First-principles data

When CdZnPb2Bi4 in I-4 is calculated with hybrid DFT (HSE06), the ΔHf is 0.10 eV/atom.

We ran PET-OMAD-S (machine-learned potential) on Ti3InZn2 in P4/mmm, #123 and found that its ΔHf is -0.22 eV/atom.

We ran DFT (PBEsol) on CdGaAlSSe3 in P1, #1 (remark: doubtful: two programs disagree under PBEsol) and found that its harmonic mean of the directional hole effective masses is 0.690 m₀.

When MoPd3Se8 in R-3, #148 is calculated with DFT (r2SCAN), the bulk modulus is 98 GPa.

We ran DFT (PBEsol) on ordered Pb2CdS1.5Se1.5 in C2/m, #12 (remark: doubtful: the gap is so narrow that the bands may be inverted) and found that its electron effective mass m* is 0.17 m₀.

We ran PET-MAD-S 1.6 (machine-learned potential) on VRu2Hg in Fm-3m (at 10 GPa) (remark: without LO-TO splitting) and found that its top zone-centre optical mode is 215 cm^-1.

When Mg3BeH4F4 in C2, #5 is calculated with PET-MAD-S 1.6 (machine-learned potential), the highest Γ-point phonon frequency of the simulation cell is 1844 cm^-1.

We ran DFT (r2SCAN) on β-MoB2 in R-3m and found that its electronic DOS in a window of about ±0.2 eV centered on the Fermi energy is 0.297 states/eV per atom.

When cubic Laves phase LaCo2 is calculated with optB88-vdW, the electronic DOS in a window of about ±0.2 eV centered on the Fermi energy is 1.329 states/eV per atom, the degree of spin polarisation around EF is -21.94 % and the largest single-site spin moment (m_max) is 0.123 Bohr magnetons.

We ran DFT (r2SCAN) on WVGe in P4/nmm, #129 and found that its electronic DOS in a window of about ±0.4 eV centered on the Fermi energy is 0.687 states/eV per atom and its highest Γ-point phonon frequency of the simulation cell is 344.1 cm^-1.

We ran PET-MAD-S 1.6 (machine-learned potential) on ordered Li2S0.5Se0.5 in P4/mmm, #123 and found that its bulk modulus is 37 GPa.

We ran PET-MAD-S 1.6 (machine-learned potential) on LaYSeS in R3m, #160 and found that its Voigt–Reuss–Hill shear modulus is 35.59 GPa, its VRH Young's modulus is 93.17 GPa, its stiffness matrix element C11 is 128.3 GPa, its stiffness matrix element C12 is 47.42 GPa, its stiffness matrix element C13 is 67.98 GPa and its stiffness matrix element C33 is 108.3 GPa.

We ran DFT (r2SCAN) on Sr4GeTeI2 in P2/m, #10 (-3% uniaxial strain parallel to [100]) and found that its volume is 38.3 Å³ per atom.

We ran DFT (PBEsol) on Sn3C5 in P-43m, #215 and found that its ΔHf is 1.14 eV/atom.

When Ga2Al2BP5 in R3m, #160 (using the Ga2Al2BAs5 cell parameters) is calculated with hybrid DFT (HSE06), the theoretical smallest valence-to-conduction band gap at the same k-point is 1.344 eV.

We ran OFR2 on chromium(II) oxide (CrO) in P42/mmc, #131 (remark: not the ground state) and found that its electronic DOS in a window of about ±0.2 eV centered on the Fermi energy is 0.449 states/eV per atom, its mean magnitude of the group velocity on the Fermi surface is 3.214 10⁵ m/s, its degree of spin polarisation around EF is 38.97 % and its largest single-site spin moment (m_max) is 3.028 Bohr magnetons.